DFT results

Calculations on Al2KLiSi2 [No. 99] with HSE06 yield an electronic density of states near the Fermi level (within about 0.2 eV) of 0.102 states/eV per atom.